Computed values

RPBE//rev-vdW-DF2 run on ring-opening reaction of cyclo[CCH(O)CHCHCHCH]* to adsorbed CHCHCHCHCCHO over Ir(211) finished: activation barrier relative to the adsorbed reactant = 0.18 eV
r2SCAN run on a-InGaZnO4 obtained at a quenching rate of 3 K ps⁻¹, Zn atom (bonded to 4 O; 3.85 Å from the defect) at an O vacancy holding one H (charge +1; as H on metal; the missing O was bonded to 1 In, 1 Ga and 2 Zn; nearest metals Zn at 1.8 Å, In at 2.2 Å, Zn at 2.3 Å, Zn at 3.0 Å and Ga at 3.1 Å) (remark: such values missed their lab check; a learned potential made the glass) finished: ⁶⁷Zn NMR quadrupolar coupling parameter C_Q = -12.7 MHz, asymmetry ηQ of the quadrupole coupling tensor = 0.49
r2SCAN+rVV10 run on Pca2_1 Hf0.5Zr0.5O2(001) ferroelectric capacitor with Si-terminated WSi2(001) electrodes under short-circuit boundary conditions, 8 cation planes thick, ordered alloy, tetragonal WSi2 strained to fit the film, abrupt single-domain model, polarization counted from cubic fluorite, planes counted from the interface that the polarization points away from (remark: not checked against measurements) finished: layer-resolved density of states at EF for cation layer 1 = 0.061 per eV per cation, layer-resolved density of states at EF for cation layer 2 = 0.0031 per eV per cation, layer-resolved density of states at EF for cation layer 3 = 0.00019 per eV per cation, layer-resolved density of states at EF for cation layer 4 = 1.4e-05 per eV per cation, layer-resolved density of states at EF for cation layer 5 = 2.4e-05 per eV per cation, layer-resolved density of states at EF for cation layer 6 = 0.00033 per eV per cation
DD-PBE0 run on substitutional N on the O site in amorphous In-Ga-O (In:Ga = 1:5), at the oxygen site bound to gallium at 1.83 and 1.85 Å and to indium at 2.13 Å before defect formation (remark: a learned potential made the glass; not checked against measurements, and a related check on crystals missed; a single hole may be bound too weakly; one site in one model) finished: correlation energy U including structural relaxation = 0.84 eV
r2SCAN+rVV10 on rescaled rev-vdW-DF2 geometries run on In_Pd defect 2.3 Å below the Pd(111) surface (remark: the same calculation in rev-vdW-DF2 missed its lab check on pure metals) finished: substitutional impurity formation energy (μ_In set by gaseous InH3 minus 3/2 H2, μ_Pd by bulk solid Pd) = -4.39 eV, segregation energy E_seg with respect to the same type of site at a depth of 4.5 Å (negative if this site is favoured) = -0.17 eV
ωB97M-V//r2SCAN+rVV10 run on hydroxylated monoclinic HfO2(-111), with 2.3 terminal OH and 2.3 bridging OH per nm², reaction O-H* + SiH3(NSi2H6) → O-SiH3* + disilazane (first ligand exchange), 1.31 nm² cell (remark: r2SCAN+rVV10 missed its lab check on barriers; a more strongly bound state lies off this path; other bonds change too) finished: surface reaction barrier from the adsorbed reactant, E_act = 0.48 eV
optB88-vdW//rev-vdW-DF2 run on the reaction NH3* + F* → NH2* + HF* on Ni/Si-terminated NiSi(111) (remark: the same calculation in rev-vdW-DF2 missed its lab check; the top lies below the separated reactants or products) finished: ETS − EIS, with the reactants adsorbed separately as the initial state = 1.43 eV
LDA run on Ca/Ti co-substituted wurtzite AlN with cation-site fractions of 8.33% Ca and 8.33% Ti, (0001) film, biaxial strain ε = -2%, one quasi-random cation arrangement in an Al40Ca4Ti4N48 cell (remark: not checked against measurements) finished: √(C33^D/ρ) = 10.12 km/s
harmonic transition-state theory on rev-vdW-DF2 run on CH3NH2* dissociation to CH2NH2* + H* on the NiAl(110) surface exposing both Al and Ni (remark: this method missed its lab check on barriers) finished: log₁₀ of the forward rate constant kf (s⁻¹) at 200 °C = -1.2, log₁₀ of the forward rate constant kf (s⁻¹) at 300 °C = 1.1, log₁₀ of the forward rate constant kf (s⁻¹) at 400 °C = 2.8, 300 °C reverse rate constant per site at unit coverages, log10(k/s⁻¹) = 6.0, log10 of the reactive uptake coefficient per gas-surface collision at T = 300 °C = -6.6
DD-r2SCAN run on c-In2O3, N incorporated on the O sublattice, lowest-energy structure taken separately for each charge (remark: not checked against measurements) finished: relaxation volume of the defect with charge -1, electron chemical potential at the VBM = 3.3 Å^3, relaxation volume (charge state -1, electron reservoir at the CBM) = -2.4 Å^3, minimum dE_f/dε over defect orientations for biaxial tensile strain in the (001) plane, q = -1, EF at the VBM = -40 meV/%, biaxial strain coefficient of the defect formation energy ((001) plane, tensile positive), highest value over all orientations, charge state -1, Fermi energy at the valence-band edge = -35 meV/%, strain derivative of the defect formation energy for uniaxial stress along [110] (tensile strain positive), charge state -1, EF at the VBM, minimum over defect orientations = -17 meV/%, upper limit over orientations of the formation energy vs. tensile strain slope, uniaxial stress along [110], charge -1, Fermi energy at the valence band edge = -10 meV/%
PBEsol run on the Σ29 (730)[001] symmetric tilt grain boundary in rock-salt TiN (remark: not checked against measurements) finished: work of separation per unit area = 2.14 J/m2
binary-encounter-Bethe (BEB) theory on Hartree-Fock orbitals with an ωB97M-V threshold run on gaseous Zr(iPr)(OMe)3, name: isopropyltrimethoxozirconium (remark: not checked against measurements; Hartree-Fock's electronic state may differ from DFT's) finished: peak electron-impact total ionization cross section (TICS) = 25.3 Å², electron energy at the ionization cross section maximum = 80 eV
DD-RSH-CAM run on B-Ta2O5 in C2/c, No. 15, F incorporated on the O sublattice, 8f site, 2-fold Ta coordination, ⟨d⟩ = 1.92 Å (remark: this method missed its lab check on levels) finished: full width at half maximum of the emission band at 300 K for hole capture at charge 0 = 0.70 eV
transition-state theory on rev-vdW-DF2//r2SCAN+rVV10 run on bare Cu(111), reaction HfCp(NMe2)3 → C11H22HfN3* + H* (by C-H scission; HfCp(NMe2)3 = (cyclopentadienyl)tris(dimethylamido)hafnium) at a full inhibitor layer of butylphosphonic acid (bound by BuPO3H2 → PC4H10O3* + ½ H2; 5.4 per nm²), less one molecule per cell,, 1.48 nm² cell, gas at 10 Pa (remark: not checked against measurements; a surface atom is drawn up, over an unknown barrier; from a constrained structure, not a true saddle; the final products' energy is unknown; the inhibitors move aside, over an unknown barrier; the reference layer relaxed to a lower form; with estimated vibrations) finished: log₁₀ of the net reaction rate per surface site (s⁻¹) at 150 °C, side reactions ignored = -31.0, log₁₀ of the net reaction rate per surface site (s⁻¹) at 250 °C, side reactions ignored = -25.6, log₁₀ of the net reaction rate per surface site (s⁻¹) at 350 °C, side reactions ignored = -21.9
PBEsol ΔSCF on r2SCAN+rVV10 geometries run on clean α-Al2O3(0001) surface, surface O atom (bonded to Al, and to Mo of the adsorbate; 0.7 Å above the adsorbate-free surface's top heavy atom) beside intact adsorbed MoF6, adsorbed at a surface density of 0.73 × 10¹⁴ per cm² (remark: its lab check passed, but had no case like this; partly dissociated, with a bond stretched by over 18%; at best metastable, as a reacted form is lower; a bond of the surface opens; less sure, as electrons probably drifted into a level that the hole pulls down) finished: O 1s core-level binding energy (CLBE, from the surface's pre-adsorption vacuum level, aligned to one measured peak) = 537.04 eV, O 1s core-level shift with respect to the substrate line = 1.58 eV
HSE06 run on tetragonal BaTiO3 in P4mm, Cr on Ti's site (remark: the perfect host is probably unstable at 0 K; a charge may not be stable; this method missed its lab check on levels) finished: emission bandwidth at 300 K for electron capture by a center of charge 0 = 0.81 eV